Simulation summary

Crystal & Symmetry & Theory & Result \\
\hline
Y3IrO6 & R-3 & r2SCAN & Bader volume averaged over Y sites 12.6 Å^3; Bader volume averaged over Ir sites 14.5 Å^3; Bader volume averaged over O sites 13.8 Å^3 \\
La₃AuO₆ & P2/m, No. 10 & r2SCAN & Bader volume averaged over La sites 18.3 Å^3; Bader volume averaged over Au sites 18.8 Å^3; Bader volume averaged over O sites 13.6 Å^3 \\
Ti3Fe2Co & P4/mmm & r2SCAN & Bader volume averaged over Ti sites 9.8 Å^3; Bader volume averaged over Fe sites 16.4 Å^3; Bader volume averaged over Co sites 16.6 Å^3 \\
CoIn₂Se₄ & I4̄2m, No. 121 & r2SCAN+rVV10 & Bader volume averaged over Co sites 14.5 Å^3; Bader volume averaged over In sites 20.9 Å^3; Bader volume averaged over Se sites 32.6 Å^3 \\
Nd₂CoGe₂ & C2/m, No. 12 & r2SCAN & Bader volume averaged over Nd sites 21.9 Å^3; Bader volume averaged over Co sites 16.0 Å^3; Bader volume averaged over Ge sites 24.9 Å^3 \\
bcc strontium & - & r2SCAN & Bader volume averaged over Sr sites 55.6 Å^3 \\
Sr₂MgAg₄In₃ & P4̄m2, No. 115 & r2SCAN & Bader volume averaged over Sr sites 21.4 Å^3; Bader volume averaged over Mg sites 9.4 Å^3; Bader volume averaged over Ag sites 29.4 Å^3; Bader volume averaged over In sites 27.9 Å^3 \\
CaZn2Si2 & P4/nmm & r2SCAN & Bader volume averaged over Ca sites 13.8 Å^3; Bader volume averaged over Zn sites 15.9 Å^3; Bader volume averaged over Si sites 21.9 Å^3 \\